{"compound": "TaFeGe", "space_group": "P-62m, No. 189", "system": "(10-10)-oriented surface, d_slab = 10.7 Å", "method": "DFT (PBEsol)", "specific surface energy [J m⁻²]": 2.78}
{"compound": "LaY3In2", "space_group": "Pmc21", "system": "(110) surface, 9.3 Å film", "method": "hybrid DFT (HSE06)", "remark": "doubtful: it includes the strain energy of another functional's geometry", "specific surface energy [J m⁻²]": 1.04}